Simulation summary

r2SCAN gives Na₂MgZrS₄ (P2/m, #10) (on the lattice of Na2MgZrSe4) a min. optical phonon freq. at Γ (imag. as negative) of 40.76 cm⁻¹, an orientationally averaged electronic relative permittivity εr,∞ of 5.161 and an orientationally averaged refractive index in the long-wavelength limit of 2.272.
PET-MAD-S 1.6 (machine-learned potential) predicts that LaHfAs (P4/nmm, #129) has a min. optical phonon freq. at Γ (imag. as negative) of 80.70 cm⁻¹.
LDA predicts that MAX-phase Ti₂GaN has a density of electronic states g(E) within roughly 0.2 eV on either side of the Fermi level of 0.400 states/eV per atom.
PBEsol+SOC predicts that SrMgScPt₂ (F222, #22) has a computed VBM–CBM gap of 0.0 eV.
HSE06 gives Ga3N2As (P3m1) (+1% biaxial strain in the (10-10) plane) a computed VBM–CBM gap of 0.0 eV.
MS2 predicts that SrMgO₂ (P4/nmm, #129) has a computed minimum direct band gap of 3.780 eV.
PET-MAD-S 1.6 (machine-learned potential) gives PbGe₇ (P3m1, #156) a C44 of 26.25 GPa, a Poisson's ratio from the Hill-averaged bulk and shear moduli of 0.266, a longitudinal sound velocity vl (polycrystalline) of 4.009 km/s, a speed of sound (shear waves, polycrystal) of 2.265 km/s and a θD^el of 255.5 K.
r2SCAN predicts that Pt2CuAl (Cmmm) has a volume per atom of 14 Å3/atom.
CAM-B3LYP predicts that AlBAs₂ (R3m, #160) (-1% uniaxial strain along [1-100]) (remark: doubtful: the step to a band edge, which was taken from another method's bands, may not hold here) has a computed VBM–CBM gap of 4.0 eV.
vdW-DF-cx gives In₅Al₃N₈ (Cm, #8) (remark: doubtful: it includes the strain energy of another functional's geometry) a formation energy per atom of -0.6 eV atom⁻¹.
rVV10 predicts that HfSn3S7Se (P3m1) has a B0 of 37 GPa.
EAM (force field) gives Pd₃Au (I4/mmm, #139) (at 4 GPa) a min. optical phonon freq. at Γ (imag. as negative) of 119.4 cm⁻¹.
PBE0+SOC gives MgSeO₄ (I4̄, #82) a computed VBM–CBM gap of 7.1 eV.
vdW-DF-C09 predicts that CdZn₄S₃Te₂ (Imm2, #44) has a hole eff. mass (directional harmonic avg.) of 0.518 m₀.
PET-OMAD-S (machine-learned potential) predicts that Nb₂Ru₂CN (Imm2, #44) has a formation energy per atom of -0.2 eV atom⁻¹.
LDA predicts that Ag₄SnSb (P4/mmm, #123) has a min. optical phonon freq. at Γ (imag. as negative) of 53.72 cm⁻¹.
PBEsol gives BaSrAl₂Ga₂O₈ (P3̄, #147) a formation energy per atom of -2.7 eV atom⁻¹.
WC predicts that SrMg₄Sc (F4̄3m, #216) (+2.4% uniaxial strain along [110]) has a volume per atom of 27 Å3/atom.
vdW-DF-cx predicts that Nb₅Ge (P2/m, #10) has a computed VBM–CBM gap of 0.0 eV.
OFR2 gives Ta₂Si (I4/mcm, #140) (-1.2% biaxial strain in the (110) plane) a density of electronic states g(E) within roughly 0.2 eV on either side of the Fermi level of 0.534 states/eV per atom, an elastic strain energy of 6.524 meV per atom and an average in-plane stress (tensile positive) of -5.455 GPa.
HSE06 gives Mg3Cd2HgSe6 (P3m1) (on the lattice of Mg3Cd2HgS6) a computed VBM–CBM gap of 1.8 eV.
MACE-MPA-0 (machine-learned potential) gives LaAsTe (P4/nmm, #129) a formation energy per atom of -1.3 eV atom⁻¹.
SCAN gives RbAlPH (P6₃mc, #186) (+1.5% biaxial strain in the (0001) plane) an elastic strain energy of 3.539 meV per atom and an average in-plane stress (tensile positive) of 1.578 GPa.
HSE06 gives YAlF6 (Fm-3m) a computed minimum direct band gap of 9.557 eV.
PET-MAD-S 1.6 (machine-learned potential) predicts that Lu2ScInN4 (P4/mmm) has a C44 of 145.2 GPa, a Poisson's ratio from the Hill-averaged bulk and shear moduli of 0.187, a longitudinal sound velocity vl (polycrystalline) of 6.259 km/s, a speed of sound (shear waves, polycrystal) of 3.884 km/s and a θD^el of 547.9 K.
PBEsol gives AgAlO₂ (I4̄2d, #122) an energy relative to the P63/mmc phase of 142.0 meV per atom.
PBEsol+D3(BJ) predicts that Ba₃S₂Te (P3̄m1, #164) has a formation energy per atom of -2.1 eV atom⁻¹.
PET-OMat-S (machine-learned potential) gives SrPdZnAl2 (I4mm) a B0 of 59 GPa.
PBEsol predicts that MgLuY (I4mm, #107) has a volume per atom of 27 Å3/atom.
PBEsol gives AgCu₂Br₄ (I4̄, #82) a C33 of 25.66 GPa, a C44 of 12.02 GPa, a Poisson's ratio from the Hill-averaged bulk and shear moduli of 0.323, a longitudinal sound velocity vl (polycrystalline) of 2.381 km/s, a speed of sound (shear waves, polycrystal) of 1.217 km/s and a θD^el of 137.5 K.
PET-MAD-S 1.6 (machine-learned potential) gives Lu3InC2F4 (Cm) a B0 of 86 GPa.
PET-MAD-S 1.6 (machine-learned potential) gives In₅AlP₄As₂ (P3m1, #156) (remark: without LO-TO splitting) an ω_max(Γ) of 471 cm⁻¹.